methylated a-SiO₂ representing SiOCH, with surface densities of 2.8 nm⁻² for Si-CH₃ and 1.4 nm⁻² for OH, MoO2Cl2 adsorbed on a full inhibitor layer of butylphosphonic acid (bound by BuPO3H2 + OH* → PC4H10O3* + H2O; 0.7 per nm²), 1.45 nm² cell, gas at 10 Pa by transition-state theory on rev-vdW-DF2//r2SCAN+rVV10 (remark: not checked against measurements; one patch of a glass that a learned potential made; the slab may have a lower form; with estimated vibrations) => base-10 logarithm of the equilibrium fractional coverage of the intact adsorbate at 400 °C, without reactions -7.8